Ag2FeGaTe4 (P-4m2); r2SCAN+rVV10; modulus of rigidity (G) 12 GPa; Young's modulus E 35 GPa
AlFeO3 (R3c, no. 161); DFT (r2SCAN); enthalpy of formation -2.46 eV/atom
PtCaBaAs2 (Cmc21, no. 36); DFT (r2SCAN); theoretical density 6.76 g/cm3; energy relative to competing phases 12 meV per atom; cohesive energy (E_coh) 4.31 eV/atom
SnMnO4 (I41md, no. 109); r2SCAN+U; cell volume per atom 10.7 Å³/atom
TiAl2Te5 (P-1, no. 2); r2SCAN+rVV10; enthalpy of formation -0.61 eV/atom
Ca2SiO4 (Pna21, no. 33); hybrid DFT (HSE06); computed smallest valence-to-conduction band separation at the same k-point 6.09 eV
Co3ScGe3 (Pnma, no. 62); DFT (r2SCAN); cell volume per atom 13.9 Å³/atom
HfN (R-3m); DFT (r2SCAN); enthalpy of formation -1.88 eV/atom [observed: HfN (B1, Fm-3m): formation enthalpy -88.2 kcal/mol, or -1.91 eV/atom (298 K)]